According to transition-state theory on r2SCAN+rVV10, H2O adsorbed on a full inhibitor layer of trichloro(propyl)silane (bound by Si(nPr)Cl3 + H* → SiC3H7Cl2* + HCl; 2.6 per nm²) on non-crystalline Si3N4 with 4.3 surface NH2 and 4.3 surface NH per square nanometer (1.16 nm² cell) (remark: this method missed its lab check on layers' densities and losses; one patch of a glass that a learned potential made; the slab has a lower form) has a molecular desorption activation energy from the local Arrhenius slope at 250 °C of 0.27 eV, a log10 of the frequency factor for molecular desorption in s⁻¹ at 250 °C of 15.0, a log10[k_des,mol (s⁻¹)] at 150 °C of 11.8, a log10[k_des,mol (s⁻¹)] at 250 °C of 12.4, a log10[k_des,mol (s⁻¹)] at 350 °C of 12.8 and a log10[k_des,mol (s⁻¹)] at 450 °C of 13.1.
According to transition-state theory on rev-vdW-DF2//r2SCAN+rVV10, W(CO)6 adsorbed on a full inhibitor layer of (dimethylamino)trimethylsilane (bound by SiMe3(NMe2) + H* → SiC3H9* + C2H7N; 2.7 per nm²) on amorphous Al2O3 with 7.2 OH per nm² (1.11 nm² cell) (remark: not checked against measurements; one patch of a glass that a learned potential made; the slab has a lower form; with estimated vibrations) has a molecular desorption activation energy from the local Arrhenius slope at 250 °C of 0.43 eV, a log10[k_des,mol (s⁻¹)] at 150 °C of 11.4, a log10[k_des,mol (s⁻¹)] at 250 °C of 12.4 and a log10[k_des,mol (s⁻¹)] at 350 °C of 13.1.
At the transition-state theory on r2SCAN+rVV10 level, hexafluoroacetylacetone (enol) adsorbed on bare Mo(110) slab (1.12 nm² cell) shows a molecular desorption activation energy from the local Arrhenius slope at 250 °C of 3.62 eV, a log10 of the frequency factor for molecular desorption in s⁻¹ at 250 °C of 19.5, a log10[k_des,mol (s⁻¹)] at 150 °C of -23.7, a log10[k_des,mol (s⁻¹)] at 250 °C of -15.4, a log10[k_des,mol (s⁻¹)] at 350 °C of -9.8 and a log10[k_des,mol (s⁻¹)] at 450 °C of -5.8.
According to transition-state theory on optB88-vdW//r2SCAN+rVV10, HfCl4 adsorbed on a full inhibitor layer of HCOOH (bound by HCOOH → CHO2* + ½ H2; 6.7 per nm²) on bare Cu(111) slab (1.48 nm² cell) (remark: not checked against measurements; the inhibitors move aside, over an unknown barrier; with estimated vibrations) has a molecular desorption activation energy from the local Arrhenius slope at 250 °C of 1.63 eV, a log10[k_des,mol (s⁻¹)] at 150 °C of -2.6, a log10[k_des,mol (s⁻¹)] at 250 °C of 1.1 and a log10[k_des,mol (s⁻¹)] at 350 °C of 3.6.